First-principles data

r²SCAN gives BaGaO6Te (P-31c, trigonal) a bulk modulus of 90 GPa.

HSE predicts that the samarium vanadium oxide Sm5V2O12 (C2/m, monoclinic) (remark: 4f levels left out) has a calculated least direct gap of 1.73 eV.

r2SCAN+rVV10 gives C15H16N2O2 (P-1, triclinic) a nearest neighbours (H–N) of 1.02 Å, a nearest neighbours (C–H) of 1.08 Å, a nearest neighbours (C–O) of 1.26 Å, a nearest neighbours (C–N) of 1.33 Å and a nearest neighbours (C–C) of 1.37 Å.

r²SCAN predicts that CaLa2In3 intermetallic (P-3m1, trigonal) has a width of hyperbolic range of 0.00 eV and a mean interband ε2 from 800 to 2500 nm of 30.

r²SCAN gives the dysprosium ruthenium boride DyRu3B2 (P6/mmm, hexagonal) an elastic constant (C11) of 379 GPa, an elastic constant (C12) of 192 GPa, an elastic constant (C13) of 147 GPa, an elastic constant (C33) of 419 GPa and an elastic constant (C44) of 122 GPa.

r²SCAN predicts that KNaAl2H8 (R-3m) has a distance to the next valence band of 0.28 eV.

r²SCAN predicts that Y2GaSe (Cmcm) has a bulk modulus of 78 GPa.

r²SCAN predicts that the cesium thallium tin oxide CsTlSnO3 (C2/c, monoclinic) has an electron density of states mass of 0.73 m_e, an effective density of conduction states at 300 K of 1.6e+19 per cm³, a distance to the next conduction band of 0.64 eV, a hole mass of 1.1 m_e, a hole density of states mass of 5.5 m_e and an effective density of valence states at 300 K of 3.2e+20 per cm³.